* N2H4 adsorbed on Ru(0001) precovered with 2.0 tmm per nm², 1.02 nm² cell, tmm: trimethylenemethane: rev-vdW-DF2 d_min(N–Ru), adsorbate N to surface Ru 2.19 Å, internal N-H bond length of the adsorbate 1.03 Å, nitrogen–nitrogen bond length in the adsorbate 1.47 Å